DFT results

Formula, Symmetry, Case, Method, Result
Zr3AlC2 MAX phase, P63/mmc, -, r2SCAN meta-GGA, formation energy per atom -0.85 eV per atom
HgBeSe2, I-42d, "(101) surface, ending in half a plane of Se over Hg", r2SCAN meta-GGA, surface energy 0.53 J/m²